DFT results

The (001) surface of CoAl in P213 (9.1 Å film) was studied in PBEsol, where its average DOS within approximately ±0.2 eV of the Fermi level equals 0.941 states/eV per atom, its DOS spin polarization near EF equals -50.94 % and its maximum spin magnetic moment on a single atom equals 0.936 μB.
Ca1 Rh5 Y4 (110) in P4/mmm (slab thickness = 7.2 Å) was studied in PBEsol, where its average DOS within approximately ±0.2 eV of the Fermi level equals 0.713 states/eV per atom.
Co2 Ir1 (11-20) in P-6m2 (slab thickness = 6.5 Å) was studied in HSE06 (remark: not the ground state), where its average DOS within approximately ±0.2 eV of the Fermi level equals 0.248 states/eV per atom.
Ge1 Sc6 Te5 (010) in C2/m (slab thickness = 12.2 Å) was studied in r2SCAN, where its average DOS within approximately ±0.2 eV of the Fermi level equals 0.700 states/eV per atom.
Within LDA, the (100) surface of SrAgAl2Si in Imm2 (6.3 Å film) (remark: doubtful) is found to have an average DOS within approximately ±0.2 eV of the Fermi level of 0.622 states/eV per atom.
Ag1 Au1 La2 Mg4 (110) in Amm2 (slab thickness = 4.0 Å) was studied in HSE06 (remark: doubtful), where its average DOS within approximately ±0.2 eV of the Fermi level equals 0.682 states/eV per atom.
Within PBEsol, Ru5Rh in R32 is found to have an average DOS within approximately ±0.2 eV of the Fermi level of 0.876 states/eV per atom.
Within r2SCAN, Ag1 Cu1 La2 (010) in Pmn21 (slab thickness = 22.4 Å) is found to have an average DOS within approximately ±0.2 eV of the Fermi level of 0.801 states/eV per atom.
Within HSE06, the (110) surface of TaNbMoMn in P4mm (8.8 Å film) (remark: doubtful: the cells may be in different spin or electronic states, so their differences needn't come from the stated change) is found to have an average DOS within approximately ±0.2 eV of the Fermi level of 0.585 states/eV per atom.
The (100) surface of TiPdNiAu in I-4m2 (9.6 Å film) was studied in HSE06, where its average DOS within approximately ±0.2 eV of the Fermi level equals 0.464 states/eV per atom.
Fe1 H3 Na1 (11-20) in P63/mmc (slab thickness = 7.5 Å) was studied in PBEsol, where its average DOS within approximately ±0.2 eV of the Fermi level equals 0.462 states/eV per atom, its DOS spin polarization near EF equals -66.80 % and its maximum spin magnetic moment on a single atom equals 1.618 μB.
Within HSE06, Ga1 Hf1 Pd1 Ru1 (100) in I-4m2 (slab thickness = 8.4 Å) is found to have an average DOS within approximately ±0.2 eV of the Fermi level of 0.389 states/eV per atom.
The (100) surface of Pt4Ag in I4/m (9.4 Å film) was studied in r2SCAN, where its average DOS within approximately ±0.2 eV of the Fermi level equals 1.358 states/eV per atom.
Ge2Si3C5 in Imm2 was studied in r²SCAN+rVV10, where its average DOS within approximately ±0.2 eV of the Fermi level equals 0.130 states/eV per atom.
Within HSE06, a (110) film of Ag1 Au2 Zn1 (thickness ~10 Å, Cu replacing the outermost Ag atoms) (remark: doubtful) is found to have an average DOS within approximately ±0.2 eV of the Fermi level of 0.185 states/eV per atom.
Within r2SCAN, Ni6 Se2 Sn1 (100) in I4mm (slab thickness = 7.3 Å) is found to have an average DOS within approximately ±0.2 eV of the Fermi level of 0.767 states/eV per atom.
Within PBEsol, HfNbAu in P4/nmm is found to have an average DOS within approximately ±0.2 eV of the Fermi level of 0.776 states/eV per atom, a GH of 60.95 GPa, a VRH-averaged elastic modulus E of 163.0 GPa, an elastic stiffness constant C11 of 230.2 GPa, an elastic stiffness constant C12 of 127.7 GPa and an elastic stiffness constant C13 of 133.7 GPa.
B4 Zr3 (100) in Immm (slab thickness = 8.0 Å) was studied in SOGGA, where its average DOS within approximately ±0.2 eV of the Fermi level equals 0.496 states/eV per atom.
Hf3Ir2CuAl3 in P-62m was studied in LDA (remark: doubtful), where its average DOS within approximately ±0.2 eV of the Fermi level equals 0.369 states/eV per atom.
InBi in I4/m was studied in r2SCAN, where its average DOS within approximately ±0.2 eV of the Fermi level equals 0.505 states/eV per atom.
The (10-10) surface of ZrPtSi in P63mc (14.6 Å film) was studied in PBEsol, where its average DOS within approximately ±0.2 eV of the Fermi level equals 0.604 states/eV per atom.
Nb2 Ta8 Zr1 (001) in C2/m (slab thickness = 7.1 Å) was studied in HSE06, where its average DOS within approximately ±0.2 eV of the Fermi level equals 0.806 states/eV per atom.
Ge1 Pt1 Zr1 (010) in Pnma (slab thickness = 4.0 Å) was studied in PBEsol (remark: doubtful), where its average DOS within approximately ±0.2 eV of the Fermi level equals 0.637 states/eV per atom.
Within HSE06, a (010) film of Au4 Hf1 Sc1 (~9 Å thick ({100} of the parent tetragonal lattice), outermost Au replaced by Pt) is found to have an average DOS within approximately ±0.2 eV of the Fermi level of 0.483 states/eV per atom.
The (110) surface of Sr3Bi2O in Cmcm (11.3 Å film) was studied in r2SCAN (remark: doubtful: the k-mesh, or the interpolation on it, may be too coarse), where its average DOS within approximately ±0.2 eV of the Fermi level equals 0.138 states/eV per atom.
Pt4 Rh1 V5 (110) in P4/mmm (slab thickness = 3.8 Å) was studied in optB88-vdW, where its average DOS within approximately ±0.2 eV of the Fermi level equals 1.320 states/eV per atom.
Within optB88-vdW, the (101) surface of Mg2Sc2Ir4B in I4/mmm (4.7 Å film) is found to have an average DOS within approximately ±0.2 eV of the Fermi level of 0.570 states/eV per atom.
Mo1 V10 (100) in C2/m (slab thickness = 10.6 Å) was studied in LDA, where its average DOS within approximately ±0.2 eV of the Fermi level equals 1.411 states/eV per atom.
Within r2SCAN, In2 Ir2 Sr1 (100) in P4/nmm (slab thickness = 9.0 Å) is found to have an average DOS within approximately ±0.2 eV of the Fermi level of 0.601 states/eV per atom.
Within PBEsol, Co1 Ni1 W2 (010) in C2/m (slab thickness = 8.3 Å) is found to have an average DOS within approximately ±0.2 eV of the Fermi level of 1.248 states/eV per atom.
Mg2 Rh3 Si1 (010) in Cmmm (slab thickness = 6.3 Å) was studied in HLE17, where its average DOS within approximately ±0.2 eV of the Fermi level equals 0.370 states/eV per atom.
Within LDA, Au1 Bi2 In6 (100) in P2/m (slab thickness = 13.4 Å) is found to have an average DOS within approximately ±0.2 eV of the Fermi level of 0.451 states/eV per atom.